Calculated properties

the gas-phase reaction Si(CH3)2(N(CH3)2)2 + Si(O)(OSiH3)3 → Si(CH3)2(N(CH3)2)(N(CH2)(CH3)) + Si(OH)(OSiH3)3, second reactant: a molecular model of a non-bridging oxygen, which is an Si-O radical; surface modeled: silica
functional: ωB97X-D3(BJ)
r(O–H) for the bond formed in the second product: 0.96 Å
Mayer bond order of the new O-H bond in the second product: 0.93
Hirshfeld atomic charge of oxygen at the reaction centre in the second product: -0.31 e

gas-phase oxidative addition RhCp + CH3OH → RhH(CH3O)Cp
functional: ωB97X-D3(BJ)
separation in the product of the oxygen and hydrogen atoms whose bond was cleaved: 2.44 Å
Mayer bond order between the formerly bonded O and H atoms in the product: 0.00
Rh–O internuclear separation for the product's new bond: 2.02 Å
Rh-O Mayer BO (bond formed, product): 0.60
Rh–H internuclear separation for the product's new bond: 1.54 Å
Rh-H Mayer BO (bond formed, product): 0.90

gas-phase reaction Si(CH3)3(OCH3) + Si(O)(OSiH3)3 → Si(CH2)(CH3)2(OCH3) + Si(OH)(OSiH3)3, second reactant: a molecular model of a non-bridging oxygen, which is an Si-O radical; surface modeled: silica
functional: ωB97X-D3(BJ)
r(O–H) for the bond formed in the second product: 0.96 Å
Mayer bond order of the new O-H bond in the second product: 0.93
Hirshfeld atomic charge of oxygen at the reaction centre in the second product: -0.31 e

the gas-phase oxidative addition Ru(PhEt) + CH3OH → RuH(CH3O)(PhEt), PhEt: ethylbenzene
functional: ωB97X-D3(BJ)
bond distance d(O–H) (reactant 2, reacting bond): 0.96 Å
second-reactant Mayer bond order for the O–H bond that undergoes reaction: 0.98
Hirshfeld partial charge on the O atom of the second reactant: -0.26 e

transition state of the gas-phase oxidative addition CoCp(CO) + H2O → CoHCp(OH)(CO), reaction path with spin multiplicity 1
functional: ωB97X-D3(BJ)
O···H separation in the bond undergoing cleavage: 1.48 Å
Mayer bond index of the breaking O···H bond: 0.22
interatomic distance R(Co-O) of the incipient bond: 1.91 Å
Mayer bond order (MBO) of the Co–O bond being formed: 0.78
interatomic distance R(Co-H) of the incipient bond: 1.46 Å
Mayer bond order (MBO) of the Co–H bond being formed: 0.66

the gas-phase oxidative addition Ir(EtCp) + H2O → IrH(EtCp)(OH)
functional: ωB97X-D3(BJ)
separation in the product of the oxygen and hydrogen atoms whose bond was cleaved: 2.44 Å
Mayer bond order between the formerly bonded O and H atoms in the product: 0.00
Ir–O internuclear separation for the product's new bond: 1.92 Å
Ir-O Mayer BO (bond formed, product): 0.99
Ir–H internuclear separation for the product's new bond: 1.61 Å
Ir-H Mayer BO (bond formed, product): 0.95

first-order saddle point along the gas-phase oxidative-addition pathway from RhCl(PF3) + H2O to RhH(OH)Cl(PF3), reaction path with spin multiplicity 1
functional: ωB97X-D3(BJ)
O···H separation in the bond undergoing cleavage: 1.51 Å
Mayer bond index of the breaking O···H bond: 0.28
interatomic distance R(Rh-O) of the incipient bond: 2.00 Å
Mayer bond order (MBO) of the Rh–O bond being formed: 0.66
interatomic distance R(Rh-H) of the incipient bond: 1.54 Å
Mayer bond order (MBO) of the Rh–H bond being formed: 0.70

reactant complex of the gas-phase oxidative addition Rh(MeCp) + H2O → RhH(MeCp)(OH), in the S = 1 spin state
functional: ωB97X-D3(BJ)
r_O–H (bond cleaved in the reaction): 0.97 Å
O-H MBO (bond broken on reaction): 0.97
separation of the rhodium and oxygen atoms between which the reaction forms a bond: 2.28 Å
MBO of the Rh–O bond that forms in the reaction: 0.23
separation of the rhodium and hydrogen atoms between which the reaction forms a bond: 2.70 Å
MBO of the Rh–H bond that forms in the reaction: 0.00